Calculated properties

* alpha-Bi2O5Se: r²SCAN magnetic moment 0.00 μB per atom
* ThCu2As2 in P-3m1: HSE06 magnetic moment 0.00 μB per atom
* NiW2Hf3Si3 in Amm2, orthorhombic: r²SCAN magnetic moment 0.00 μB per atom
* Hf3Cl10 in P-1, triclinic: PBEsol magnetic moment 0.00 μB per atom
* InScLi2 in Fm-3m, cubic: r2SCAN+rVV10 magnetic moment 0.00 μB per atom
* LuGaS2 in R3m: r²SCAN magnetic moment 0.00 μB per atom
* Cu4TiS4 in I-42m: r2SCAN+rVV10 magnetic moment 0.00 μB per atom
* InAgTeS in I2_12_12_1, orthorhombic: r2SCAN+rVV10 magnetic moment 0.00 μB per atom
* SnB5O7F3 in Cmc2_1, orthorhombic: r²SCAN magnetic moment 0.00 μB per atom
* Ca2BCF3 in P4/mbm, tetragonal: r2SCAN+rVV10 magnetic moment 0.00 μB per atom
* K3ReNCl5 in P1: rev-vdW-DF2 magnetic moment 0.00 μB per atom
* Al2LaGe2 in P-3m1, trigonal: r²SCAN magnetic moment 0.00 μB per atom
* AgZnGaTe3 in C2221: r2SCAN+rVV10 magnetic moment 0.00 μB per atom
* LiBF4 in Pmn21: r²SCAN magnetic moment 0.00 μB per atom
* CuNa2BN2 in I4/mmm, tetragonal: HSE06 magnetic moment 0.00 μB per atom
* FeSi in Pm-3m: PBEsol magnetic moment 0.00 μB per atom; vs lab value: FeSi (phase not stated): saturation moment per atom 0.1 μB (5 K, disordered alloy, per Fe atom, magnetisation measurements)